We ran PBEsol on Nb15IrC8 (Cm) and found that its elastic shear modulus is 116 GPa and its elastic modulus (E) is 299 GPa.